Calculated properties

r2SCAN+SOC predicts that InGaAl3Sb5 (R3m) (remark: doubtful: the gap is so narrow that the bands may be inverted) has a hole mass (harmonic mean over directions) of 0.108 m_e.

r2SCAN meta-GGA predicts that hexagonal YTlSeTe (P-6m2) has a hole mass (harmonic mean over directions) of 0.270 m_e.

HSE06 hybrid DFT gives monoclinic ordered CsRhSe1.5S0.5 (Cm) (remark: doubtful) a hole mass (harmonic mean over directions) of 1.067 m_e.

mBJ predicts that monoclinic CaAgAuSiS4 (C2) has a hole mass (harmonic mean over directions) of 0.528 m_e and a median energy of the optical transitions of 6.677 eV.

r2SCAN+rVV10 predicts that monoclinic K3ScF6 (C2/m) (remark: doubtful) has a hole mass (harmonic mean over directions) of 6.549 m_e.

rev-vdW-DF2 predicts that CuSbSTe (C2/m) (remark: doubtful: the gap is so narrow that the bands may be inverted) has a hole mass (harmonic mean over directions) of 0.133 m_e.

r2SCAN+D3(BJ) gives orthorhombic Se (C2221) (remark: doubtful: it relaxed to a cell whose proportions differ from the given one's by over 8%) a hole mass (harmonic mean over directions) of 1.060 m_e. In experiments on Se (trigonal, P3121), the hole mass is 1.4 m_e (density-of-states).

rVV10 predicts that Mo5Se8Te2 (Cm) has a hole mass (harmonic mean over directions) of 1.085 m_e.

mBEEF predicts that trigonal CdZn2STe2 (P3m1) has a hole mass (harmonic mean over directions) of 0.262 m_e.

rVV10 gives triclinic ordered Si0.75Ge0.25S2 (P1) a hole mass (harmonic mean over directions) of 1.433 m_e, a shear modulus (Hill average) of 10.03 GPa, a Young's modulus (Hill average) of 25.75 GPa, a highest zone-centre vibration of the computed cell of 558.5 cm⁻¹, an energy of mixing from SiS2 and GeS2 in the P21/c structure of 0.867 meV/atom and a Poisson's ratio (Hill average) of 0.284.

r2SCAN meta-GGA gives orthorhombic MgCdZnTe3 (Imm2) a hole mass (harmonic mean over directions) of 0.312 m_e.

HSE06 hybrid DFT gives scheelite-type LuVO4 (I41/a) a hole mass (harmonic mean over directions) of 2.236 m_e.

r2SCAN+D3(BJ) gives monoclinic BiSeI (P21/m) a hole mass (harmonic mean over directions) of 2.362 m_e.

r2SCAN+D3(BJ) gives a freestanding sheet of monoclinic ordered PtS1.5Se0.5 (C2/m) (1-layer) (remark: doubtful) a hole mass (harmonic mean over directions) of 0.718 m_e.

GGA-PBEsol gives GaAl4P4As (Cm) a hole mass (harmonic mean over directions) of 0.332 m_e, a shear modulus (Hill average) of 45.51 GPa, a Young's modulus (Hill average) of 115.5 GPa, a Poisson's ratio (Hill average) of 0.269 and a Vickers hardness (empirical estimate) of 6.871 GPa.

r2SCAN+rVV10 predicts that cubic Ra2PbTeO6 (Fm-3m) has a hole mass (harmonic mean over directions) of 0.625 m_e.

GGA-PBEsol predicts that SrCdSbBr (C2/m) has a hole mass (harmonic mean over directions) of 0.237 m_e.

r2SCAN meta-GGA gives triclinic Cs2CdGeS3O (P1) (remark: doubtful) a hole mass (harmonic mean over directions) of 2.517 m_e.

DFT-LDA gives monoclinic Rb2In2As2O (C2/m) (remark: doubtful) a hole mass (harmonic mean over directions) of 0.316 m_e.

GGA-PBEsol predicts that CdGa4P4S (Cm) has a hole mass (harmonic mean over directions) of 0.231 m_e.

HLE17 gives monoclinic Al8P5Bi3 (Pm) a hole mass (harmonic mean over directions) of 0.285 m_e.

PBEsol+D3(BJ) predicts that monoclinic AgAsO3 (C2/m) (remark: doubtful: the gap is so narrow that the bands may be inverted) has a hole mass (harmonic mean over directions) of 0.618 m_e.

r2SCAN meta-GGA predicts that monoclinic PbSn5Se5S (Cm) (remark: doubtful: the gap is so narrow that the bands may be inverted) has a hole mass (harmonic mean over directions) of 0.296 m_e.

r2SCAN+D3(BJ) gives trigonal SrBeAsH (P3m1) a hole mass (harmonic mean over directions) of 1.635 m_e.

BEEF-vdW predicts that triclinic NaScAsPO7 (P1) (remark: doubtful) has a hole mass (harmonic mean over directions) of 3.341 m_e.

rev-vdW-DF2 gives Ga2Te5 (C2/m) a hole mass (harmonic mean over directions) of 0.253 m_e, a shear modulus (Hill average) of 14.12 GPa, a Young's modulus (Hill average) of 34.79 GPa and a Poisson's ratio (Hill average) of 0.232.

GGA-PBEsol gives monoclinic BiSbSi2O7 (C2) a hole mass (harmonic mean over directions) of 1.014 m_e and a highest zone-centre vibration of the computed cell of 1041 cm⁻¹.

HSE06+D3 gives rhombohedral AlCl3 (R-3) (remark: doubtful) a hole mass (harmonic mean over directions) of 3.249 m_e.

DFT-LDA predicts that ZrPtSSe3 (Cm) (remark: doubtful: the gap is so narrow that the bands may be inverted) has a hole mass (harmonic mean over directions) of 0.418 m_e.

r2SCAN meta-GGA predicts that monoclinic BaSrPbS4 (P21/m) has a hole mass (harmonic mean over directions) of 0.601 m_e and a median energy of the optical transitions of 5.763 eV.

HLE16 predicts that orthorhombic HBiSe2O6 (Cmc21) has a hole mass (harmonic mean over directions) of 2.649 m_e.

mBEEF gives tetragonal Cs2GeCl5I (I4mm) a hole mass (harmonic mean over directions) of 1.456 m_e.